alpha-quartz silica (P3₂21, No. 154), nitrogen–carbon defect pair (N(O)–C(Si)), charge 0, spin 1/2, about C1 symmetry, nucleus: O with 2 Si at 1.62 Å, 2.71 Å from the atom with the most spin by HSE06 hybrid DFT => smallest-magnitude principal value of the ¹⁷O hyperfine tensor -0.78 MHz, ¹⁷O A-tensor eigenvalue of intermediate magnitude -1.24 MHz, largest-magnitude principal value of the ¹⁷O hyperfine tensor -4.05 MHz, core-polarization contribution to the ¹⁷O isotropic hyperfine coupling constant 0.51 MHz
zinc oxide (ZnO), fluorine–copper defect pair (F(O)–Cu(Zn)), charge +1, spin 1/2, about Cs symmetry, nucleus: O with 4 Zn at 1.97 to 1.98 Å, 5.05 Å from the atom with the most spin by HSE06 hybrid DFT => smallest-magnitude principal value of the ¹⁷O hyperfine tensor -0.71 MHz, ¹⁷O A-tensor eigenvalue of intermediate magnitude -0.72 MHz, largest-magnitude principal value of the ¹⁷O hyperfine tensor -2.64 MHz, core-polarization contribution to the ¹⁷O isotropic hyperfine coupling constant 0.46 MHz
alpha-alumina (R3̄c, No. 167), vacancy–germanium defect pair (V(O)–Ge(Al)), charge 0, spin 1/2, about C1 symmetry, nucleus: O with 4 Al at 1.86 to 1.99 Å, 3.82 Å from the atom with the most spin by HSE06 hybrid DFT => smallest-magnitude principal value of the ¹⁷O hyperfine tensor -28.3 MHz, ¹⁷O A-tensor eigenvalue of intermediate magnitude -28.4 MHz, largest-magnitude principal value of the ¹⁷O hyperfine tensor -39.3 MHz, core-polarization contribution to the ¹⁷O isotropic hyperfine coupling constant 2.33 MHz
monoclinic HfO2 (P21/c), W on Hf's site, charge -2, spin 1, about C1 symmetry, nucleus: O with 2 Hf at 2.00 to 2.09 Å and 1 W at 2.03 Å, 2.03 Å from the atom with the most spin by HSE06 hybrid DFT (remark: this charge is never the stable one) => smallest-magnitude principal value of the ¹⁷O hyperfine tensor -0.89 MHz, ¹⁷O A-tensor eigenvalue of intermediate magnitude 2.41 MHz, largest-magnitude principal value of the ¹⁷O hyperfine tensor 7.82 MHz, core-polarization contribution to the ¹⁷O isotropic hyperfine coupling constant 1.93 MHz
monoclinic ordered Hf₀.₅Zr₀.₅O₂ (Pc, No. 7), lanthanum-on-zirconium substitution (La(Zr)), polar orthorhombic phase, Hf and Zr in alternate (001) planes, charge 0, spin 1/2, about C1 symmetry, nucleus: O with 1 Zr at 2.12 Å, 2 Hf at 2.13 to 2.24 Å and 1 La at 2.44 Å, 4.67 Å from the atom with the most spin by HSE06 hybrid DFT (remark: a lower, rearranged state exists) => smallest-magnitude principal value of the ¹⁷O hyperfine tensor -0.96 MHz, ¹⁷O A-tensor eigenvalue of intermediate magnitude -0.97 MHz, largest-magnitude principal value of the ¹⁷O hyperfine tensor -9.07 MHz, core-polarization contribution to the ¹⁷O isotropic hyperfine coupling constant 2.24 MHz
anatase (titanium dioxide), titanium vacancy (V(Ti)), charge -1, spin 1/2, about Cs symmetry, nucleus: O with 2 Ti at 1.79 to 1.82 Å, 2.62 Å from the atom with the most spin, mean of 2 alike by HSE06 hybrid DFT (remark: this charge is never the stable one; the state is in doubt) => smallest-magnitude principal value of the ¹⁷O hyperfine tensor -3.58 MHz, ¹⁷O A-tensor eigenvalue of intermediate magnitude -3.71 MHz, largest-magnitude principal value of the ¹⁷O hyperfine tensor -7.95 MHz, core-polarization contribution to the ¹⁷O isotropic hyperfine coupling constant 0.85 MHz
zircon-type hafnium silicate, oxygen vacancy (V(O)), charge +1, spin 1/2, about Cs symmetry, nucleus: O with 1 Si at 1.61 Å and 2 Hf at 2.22 to 2.23 Å, 1.61 Å from the atom with the most spin by HSE06 hybrid DFT (remark: this charge is never the stable one) => smallest-magnitude principal value of the ¹⁷O hyperfine tensor -38.9 MHz, ¹⁷O A-tensor eigenvalue of intermediate magnitude -40.2 MHz, largest-magnitude principal value of the ¹⁷O hyperfine tensor -80.3 MHz, core-polarization contribution to the ¹⁷O isotropic hyperfine coupling constant 9.91 MHz
antiferrodistortive strontium titanate, strontium vacancy (V(Sr)), charge -1, spin 1/2, about C1 symmetry, nucleus: O with 2 Ti at 2.08 to 2.09 Å and 2 Sr at 2.72 to 2.78 Å, with the most spin by HSE06 hybrid DFT (remark: this charge is never the stable one; some of the distortion may be the host's own) => smallest-magnitude principal value of the ¹⁷O hyperfine tensor 76.4 MHz, ¹⁷O A-tensor eigenvalue of intermediate magnitude 76.9 MHz, largest-magnitude principal value of the ¹⁷O hyperfine tensor -291 MHz, core-polarization contribution to the ¹⁷O isotropic hyperfine coupling constant 105 MHz